Computed values

KCoPO4·H2O (space group Pc) | r²SCAN+U | mean spins with what they induce (Co): 3 μB
La₂MgRuO₆ (space group #148) | r2SCAN meta-GGA | mean spins with what they induce (Ru): 2 μB
Rb2NaMoCl6 (space group Fm-3m) | r²SCAN+U+rVV10 | mean spins with what they induce (Mo): 3 μB
BaSrCrO₄ (space group #11) | r²SCAN+U | mean spins with what they induce (Cr): 2 μB
V₅CrRu₂ (space group #139) | r2SCAN meta-GGA | mean spins with what they induce (Cr): 0.89 μB
YPdF₆ (space group #2) | r2SCAN meta-GGA | mean spins with what they induce (Pd): 1 μB
MgFeAs (space group P4/nmm) | r2SCAN meta-GGA | mean spins with what they induce (Fe): 2.94 μB
Sr₂SmCu₂GaO₇ (space group #46) | r2SCAN meta-GGA | mean spins with what they induce (Cu): 0.63 μB
Mg2NbVO6 (space group R3) | r²SCAN+U | mean spins with what they induce (V): 2 μB
CrF₅ (chromium(V) fluoride) (space group #62) | r²SCAN+U+rVV10 | mean spins with what they induce (Cr): 1 μB
RbMg₄Mn₆O₁₅ (space group #229) | r2SCAN meta-GGA | mean spins with what they induce (Mn): 3.49 μB
Cs₂LiNiCl₆ (space group #164) | r2SCAN meta-GGA | mean spins with what they induce (Ni): 1 μB
Mn2TiS4 (space group C2/m) | r2SCAN meta-GGA | mean spins with what they induce (Mn): 4.83 μB
Sr4ScMoO8 (space group P2/m) | r²SCAN+U | mean spins with what they induce (Mo): 1 μB
Sr₂Ni(BO₃)₂ (space group #12) | r²SCAN+U | mean spins with what they induce (Ni): 2 μB
CuS₂O₅ (space group #15) | r²SCAN+rVV10 | mean spins with what they induce (Cu): 1 μB